At the r²SCAN+rVV10 level, the band of the bend of OH bonded to Si (mixed with the Si-O stretch of OH bonded to Si; motion of the slab's own bonds; the higher in wavenumber of 2 such; one mode per cell) at the reacting site before the step O-H* + O-Hf(NEtMe)3* → (O)2Hf(NEtMe)2* + HNEtMe (earlier: Hf(NEtMe)4 binds at O-H and loses NEtMe as HNEtMe) on amorphous SiO2 with 4.1 OH per nm² (1.5 nm² cell) (remark: such values missed their lab check in r2SCAN+rVV10; one small patch, and a learned potential made the glass) shows a harmonic wavenumber of 1057 cm-1. According to DFT (PBEsol), the band of the N-H stretch of hydrogen-bonded NH2 bonded to two Si (the lower in wavenumber of 2 such; one mode per cell) at the reacting site after the step N-H* + MoCl5 → N-MoCl4* + HCl on β-Si$_{3}$N$_{4}$(0001) covered with NH$_{2}$ (6.0 nm⁻²) and NH (6.0 nm⁻²) (cell area 1.5 nm²) (remark: such values missed their lab check in r2SCAN+rVV10; the product may have lower forms) has a harmonic wavenumber of 2534 cm-1.